DFT results

Formula, System, Theory, Remark, Result
Si-Si scission by NH3(aq) (Si model cluster: Si(SiH3)2(OH)-SiH3), "extra explicit H2O: 3, etchant: 1 mol/L, pathway: direct, no adduct", LC-ωPBE-D3(BJ)/SMD//B3LYP-D4, this method missed its lab check, "Gibbs free energy of association of the separated reactants into the reactant complex at 25 °C 17.8 kJ/mol; free energy of activation for step 1 (Si-Si bond rupture with Si-N bond formation) relative to the separate reactants at 25 °C 132.3 kJ/mol; Gibbs free energy of the intermediate (bond cleaved, new group on the central atom) relative to the separated reactants at 25 °C 119.7 kJ/mol; free energy of the hydrogen-transfer transition state TS2 with respect to the isolated reactants at 25 °C 117.1 kJ/mol; free energy of the product complex with respect to the isolated reactants at 25 °C -22.9 kJ/mol"
HF-induced splitting of Zr(OH)3-OZr(OH)3 (ZrO2 model cluster) at its Zr–O bond under aqueous conditions, "pathway with the entering group first bound to the metal, at 1 M etchant with 3 more explicit waters", r²SCAN-D4/SMD//B3LYP-D4, "this method missed its lab check; includes the metal's uptake of water; the metal may hold too few waters; forms with a further bridge, which can be much lower, were left out", "Gibbs free energy of association of the separated reactants into the reactant complex at 25 °C -66.3 kJ/mol; Gibbs free energy change at 25 °C from the separated reactants to transition state 1 (Zr-F bond-forming step) -50.2 kJ/mol; G(intermediate) − G(separated reactants) at 25 °C (bond intact, new non-aqua ligand on the metal) -116.4 kJ/mol; Gibbs free energy of TS2 (Zr–O bond cleavage) relative to the separated reactants at 25 °C -68.9 kJ/mol; free energy of the product complex with respect to the isolated reactants at 25 °C -86.7 kJ/mol"
OH⁻-induced In–O cleavage of the anionic indium silicate cluster model [In(OH)3-OSi(OH)3]⁻ in water, "reactants plus 3 explicit H2O, etchant conc. 1 M, hydrolysis route", r²SCAN-D4/SMD//B3LYP-D4, "this method missed its lab check; continuum solvation is poor at so high a charge; includes the metal's uptake of water; the metal may hold too few waters; forms with a further bridge, which can be much lower, were left out", Gibbs free energy of association of the separated reactants into the reactant complex at 25 °C -23.6 kJ/mol; G(TS) − ΣG(isolated reactants) for In–O bond cleavage at 25 °C 13.9 kJ/mol; free energy of the product complex with respect to the isolated reactants at 25 °C 1.1 kJ/mol
the aqueous oxidation of the Si-Si bond of SiF3-Si(SiH3)3 (a cluster model of silicon) by peracetic acid, "3 further explicit waters, etchant at 1 mol/L, multistep oxidation", ωB97M-V/C-PCM//B3LYP-D4, this method missed its lab check, "Gibbs free energy of association of the separated reactants into the reactant complex at 25 °C 28.7 kJ/mol; Gibbs energy of activation for TS1 measured from the separated reactants (Si-O formation and H transfer, 25 °C) 43.7 kJ/mol; Gibbs energy of the addition intermediate at 25 °C measured from the isolated reactants 36.1 kJ/mol; Gibbs free energy of TS2 (Si–O formation, Si–Si and O–O cleavage, H transfer) relative to the separated reactants at 25 °C 59.7 kJ/mol; free energy of the product complex with respect to the isolated reactants at 25 °C -468.1 kJ/mol"